DFT (PBEsol) run on diffusion of the interstitial F along the (112)[1-10] symmetric tilt grain boundary in θ-CuAl2 (remark: not checked against measurements) finished: segregation energy referenced to the identical defect in bulk CuAl₂ (negative values favor segregation) = -0.26 eV